Calculated properties

Q: What does HSE06 on r²SCAN geometries give for an In atom (bonded to 6 O; 3.24 Å from the defect) at an O vacancy (charge +2; the missing O was bonded to 3 In; nearest metals In at 2.0 Å, In at 2.3 Å, In at 2.7 Å, In at 3.2 Å and In at 3.3 Å) in amorphous In-Zn oxide (In:Zn = 5:1) (remark: such values missed their lab check, which had only other elements; a learned potential made the glass)?
A: The nuclear quadrupole interaction constant C_Q(¹¹⁵In) is 321 MHz.

Q: What does LAK on r²SCAN geometries give for an In atom (neighbours O at 2.11, 2.17, 2.17, 2.20 and 2.32 Å; H at 1.88 Å; nearest metal Ga at 3.11 Å; 1.88 Å from the defect) at interstitial H (charge -1; as H on metal; nearest metals In at 1.9 Å, In at 2.1 Å, Ga at 2.2 Å, Zn at 3.0 Å and Zn at 3.1 Å) in amorphous In-Ga-Zn oxide (In:Ga:Zn = 5:1:3) (remark: such values missed their lab check, which had only other elements; a learned potential made the glass; usually not the lowest form at this charge)?
A: The nuclear quadrupole interaction constant C_Q(¹¹⁵In) is -189 MHz and the asymmetry parameter η of the electric field gradient tensor is 0.43.

Task: estimate the HSE06 on r²SCAN geometries result for an In atom (bonded to 4 O at 2.03 to 2.11 Å) in amorphous In-Ga-Zn oxide (In:Ga:Zn = 4:2:3) (defect-free, quenched sample 1) (remark: such values missed their lab check, which had only other elements; a learned potential made the glass).
Answer: nuclear quadrupole interaction constant C_Q(¹¹⁵In) 386 MHz

Q: What does r2SCAN give for an In atom (bonded to 5 O; 3.59 Å from the defect) at an O vacancy holding two H (charge +2; as one H on metal and a hydroxyl; the missing O was bonded to 1 In and 3 Zn; nearest metals Zn at 1.8 Å, In at 2.0 Å, Zn at 2.4 Å, Zn at 2.4 Å and In at 3.6 Å) in a-InGaZnO (In:Ga:Zn = 5:1:6) (remark: such values missed their lab check, which had only other elements; a learned potential made the glass; includes a lasting rearrangement of the glass)?
A: The nuclear quadrupole interaction constant C_Q(¹¹⁵In) is -59 MHz and the asymmetry parameter η of the electric field gradient tensor is 0.58.